Calculated properties

At the r²SCAN level, the Ru-doped Σ7(111) twist grain boundary in fcc Cu (solute concentration at the boundary of 1 atom/1.16 nm²) (remark: this method missed its lab check) shows an E$_{seg}$,min (from a bulk Cu substitutional site, negative if bound) of 0.02 eV. At the LAK on r²SCAN geometries level, a Zn atom (bonded to 4 O at 1.91 to 1.97 Å) in amorphous In-Ga-Zn oxide (In:Ga:Zn = 2:1:3) (defect-free, quenched sample 4) (remark: such values missed their lab check; a learned potential made the glass) shows an electric quadrupole interaction constant C_Q(⁶⁷Zn) of -20.7 MHz. At the rev-vdW-DF2 level, an ordered monolayer of the carboxylic acid C12H24O2 (R-COOH → RCOO* + ½ H2, R = undecyl) on bare NiAl(110) (3.46 molecules per nm², 2 per cell) (remark: this kind of calculation missed its lab check) shows a z$_{max}$(molecules) − z$_{max}$(uncoated surface), excluding H atoms of 11.8 Å. At the binary-encounter-Bethe (BEB) theory on G0W0 levels//ωB97X-D3(BJ) level, gaseous MoCl3(NMe2) (name: trichloro(dimethylamido)molybdenum) (remark: not checked against measurements) shows a total cross section for ionization by electron impact at 70 eV of 24.0 Å², a total cross section for ionization by electron impact at 100 eV of 23.1 Å², a total cross section for ionization by electron impact at 200 eV of 18.1 Å², a total cross section for ionization by electron impact at 500 eV of 10.5 Å² and a total cross section for ionization by electron impact at 1000 eV of 6.31 Å². At the r²SCAN ΔSCF level, an In atom (with a share of the trapped electrons; neighbours O at 2.18 and 2.19 Å; nearest metal Zn at 3.06 Å; 3.56 Å from the defect) at interstitial H (charge -1; as a hydroxyl; nearest metals Zn at 2.4 Å, In at 2.5 Å, Zn at 2.6 Å, Zn at 3.0 Å and In at 3.0 Å) in a-InGaZnO (In:Ga:Zn = 2:1:2) (remark: not checked against measurements; a learned potential made the glass; it may ionize in a larger cell; metals trap two of the electrons, and in HSE06 such forms are almost never as stable as charge +1; includes a lasting rearrangement of the glass; without the cell's charged background, about 0.2 eV higher per unit of positive charge) shows an In 3d core-level shift (CLS) from the mean In binding energy in the pristine film of -0.54 eV. At the r²SCAN level, a Zn atom (neighbours O at 1.90, 2.00, 2.02 and 2.09 Å; nearest metal Zn at 2.80 Å; 4.15 Å from the defect) at an O vacancy holding two H (charge +1; as H2; the missing O was bonded to 2 Ga and 2 Zn; nearest metals Ga at 2.2 Å, Ga at 2.3 Å, Zn at 2.3 Å, Zn at 2.4 Å and Zn at 3.4 Å) in amorphous Ga-Zn-O with Ga:Zn = 2:1 (remark: a learned potential made the glass; this form is never the stable one in HSE06) shows a N$_s$↑ − N$_s$↓ in the atom's PAW sphere of 0.002 electrons, a p-orbital spin population in the atom's PAW sphere of 0.001 electrons and a d-orbital spin population in the atom's PAW sphere of 0.001 electrons. According to r²SCAN, an O atom (bonded to 4 Zn; 3.83 Å from the defect) at interstitial H (charge +1; as a hydroxyl; nearest metals Zn at 2.4 Å, Ga at 2.4 Å, Zn at 2.5 Å, Zn at 2.7 Å and Ga at 2.9 Å) in amorphous Ga-Zn-O with Ga:Zn = 1:2 (remark: not checked against measurements; a learned potential made the glass; without the cell's charged background, about 0.2 eV higher per unit of positive charge; with the core hole its sign may differ) has an initial-state ΔBE(O 1s) vs. the O mean in the defect-free film of -0.35 eV and an O 1s BE shift (initial state only, same atom, defective minus pristine) of 0.08 eV. At the rev-vdW-DF2 level, the band of the antisymmetric C-H stretch of CH3 bonded to Ga (4 modes per cell) at the reacting site before the step O-GaMe2* + H2O → O-GaMe(OH)* + CH4 (earlier: GaMe3 binds at O-H and loses Me as CH4) on amorphous InGaZnO4 with 6.9 OH per nm² (1.2 nm² cell) (remark: not checked against measurements; one small patch, and a learned potential made the glass) shows an absolute IR intensity A per cell (E-field perpendicular to the surface) of 14 km/mol. According to r²SCAN-D4/SMD//B3LYP-D4, hydrolytic cleavage of the Si-C linkage of SiF$_3$-CH$_2$Cl by H$_3$O⁺(aq) (cluster model, low-k film as deposited or plasma-treated) (microsolvated by 3 extra waters, 1 mol/L etchant, associative route) (remark: this method missed its lab check; probably too high, as the hydronium must stay beside the bond) has a Gibbs energy change ΔG for forming the prereaction complex from the separated reactants at 25 °C of 35.5 kJ mol⁻¹, an activation free energy ΔG‡ from the isolated reactants to TS1 at 25 °C (H transfer with formation of the Si-O bond) of 72.3 kJ mol⁻¹, a ΔG of the adduct intermediate with respect to the separate reactants at 25 °C of 58.5 kJ mol⁻¹, a ΔG of TS2 relative to the separated reactants (Si–O formation, Si–C cleavage and H transfer, 25 °C) of 159.1 kJ mol⁻¹ and a ΔG$_{PC}$ relative to isolated reactants (T = 25 °C) of -62.0 kJ mol⁻¹. According to PBEsol on r²SCAN geometries, one impact of a neutral 25 eV Ar atom on bare Si(100) p(2x2) slab with tilted dimers (straight down the normal, aimed 1.31 Å off the Si atom sitting 0.7 Å below the top and 0.90 Å off the Si atom sitting 1.4 Å below the top, slab at 0 K) (remark: not checked against measurements; one trajectory, not a mean) has an E(relaxed slab) + E(departed species at rest) − E(initial slab) − E(free projectile) of 1.52 eV. According to HSE06 ΔSCF on r²SCAN+rVV10 geometries, a Cl atom (bonded to Nb; Cl-Nb 2.27 Å) of intact adsorbed NbCl5 on silylated SiO$_2$ (α-cristobalite, (101) face) with 2.4 –OSi(CH₃)₃ and 2.4 residual OH per nm² (adsorbed at a surface density of 0.61 × 10¹⁴ per cm²) (remark: its lab check passed, but had no case like this; one of several forms of this termination) has a Cl 2p3/2 BE (vs. E$_{vac}$ of the adsorbate-free surface, one-point calibration to experiment) of 204.64 eV. At the r²SCAN level, 1L SnSiSSe (SnS-type, top Si/Se, bottom Sn/S) (fixed-lattice homogeneous switching) (remark: not checked against measurements; the gap closes away from the polar form, so it's sensitive to the k-mesh) shows a switching energy barrier of 637.37 meV per 4-atom cell.